[DFT (r2SCAN)] amorphous In-Ga oxide (In:Ga = 1:1), Ga atom (bonded to 4 O; 2.95 Å from the defect) at an O vacancy holding two H (charge 0; as two H on metals; the missing O was bonded to 2 In and 1 Ga; nearest metals Ga at 1.7 Å, In at 2.2 Å, In at 2.2 Å, In at 3.6 Å and Ga at 3.7 Å) (remark: not checked against measurements; a learned potential made the glass; with the core hole its sign may differ): initial-state Ga 1s binding-energy shift (relative to its element's mean in the defect-free film) = 0.26 eV, initial-state Ga 1s binding-energy shift (relative to the same atom without the defect) = 0.05 eV